DFT results

1. uncovered, distorted (100) face of TaN in its cubic phase, F atom (bonded to Ta of the surface; one of 2 alike) of reacted CF4 (split into CF2 (on Ta) and 2 × F (on Ta)), surface coverage 0.65 nm⁻²: PBEsol ΔSCF on r2SCAN+rVV10 geometries (remark: not checked against measurements; the thin slab distorts; the surface is metastable, as it has a lower form; the slab is probably too thin, so it may be 0.4 eV off; other products may be lower) core-level F 1s binding-energy shift (relative to F bonded to C in gaseous CF4, after adding the adsorbate-free surface's work function) -7.57 eV
2. LaAu (space group Pnma), r2SCAN structure, axes b < c < a: r2SCAN meta-GGA mean Fermi velocity 3.70 ×10⁵ m/s
3. an isolated pair of neutral Fe and Te atoms, lowest electronic state found, classical scattering by the repulsive part of the potential, by centre-of-mass energy: scalar-relativistic Hartree-Fock (remark: not checked against measurements) momentum-transfer cross section (at 100 eV) 4.64 Å², momentum-transfer cross section (at 300 eV) 2.86 Å², momentum-transfer cross section (at 1000 eV) 1.51 Å², momentum-transfer cross section (at 3000 eV) 0.793 Å²
4. hydroxylated α-Al₂O₃(0001) surface (15.3 bridging OH nm⁻²), reaction O-H* + O-SiCl3* → (O)2SiCl2* + HCl (later ligand exchange; following O-H* + SiCl4 → O-SiCl3* + HCl; the grafted Si is bonded to one O of the surface), A = 1.37 nm² per surface cell: transition-state theory on r2SCAN+rVV10 (remark: this method missed its lab check on barriers; the products lie above the transition state) log10 of the rate constant of crossing the barrier in s⁻¹ (100 °C) 4.8, log10 of the rate constant of crossing the barrier in s⁻¹ (200 °C) 6.2, log10 of the rate constant of crossing the barrier in s⁻¹ (300 °C) 7.2, log10 of the rate constant of crossing the barrier in s⁻¹ (400 °C) 7.9
5. otherwise clean Si(001)-2×1, with its top layer of Ge, reaction Cl* + H* → HCl(g) (recombinative desorption) at the two atoms of one dimer (Ge-Cl and Ge-H), 2.36 nm² cell: r2SCAN+rVV10 Cl-H distance at the transition state (a bond that the reaction forms) 1.44 Å, Ge-H distance at the transition state (a bond that the reaction breaks) 2.03 Å, Ge-Cl distance at the transition state (a bond that the reaction breaks) 2.58 Å, lower bound on the transition state's imaginary frequency 188 cm-1
6. amorphous HfO₂ surface bearing 6.7 OH groups per nm², reaction [C4H9S]* + Ru(EtCp)2 → EtCp* + [C4H9S]Ru(EtCp) (Ru(EtCp)2 = bis(ethylcyclopentadienyl)ruthenium) at a full inhibitor layer of butanethiol (bound by BuSH + OH* → C4H9S* + H2O; 3.3 per nm²), less one molecule per cell,, A = 1.19 nm² per cell: rev-vdW-DF2//r2SCAN+rVV10 (remark: not checked against measurements; one patch of a glass that a learned potential made; the separated products may be too high) reaction energy (from the separated reactants to the separated products) 2.75 eV
7. (Zn, Si)-codoped w-AlN with Zn on 12.5% and Si on 12.5% of cation sites, unstressed, disorder represented by a single Al₃₆Zn₆Si₆N₄₈ quasirandom cell: r2SCAN+rVV10 effective coordination number of N 3.8, mean bond length of N 1.872 Å
8. H-adsorbed Si(111) (θ = 3.9 H/nm², clean starting surface: 2×2 with adatoms and rest atoms), removal of one surface atom as SiH4(g), surface area of 1.53 nm² per cell: rev-vdW-DF2//r2SCAN+rVV10 (remark: not checked against measurements; an upper bound) removal energy (at the easiest site found, with any ligands taken from the surface) 4.65 eV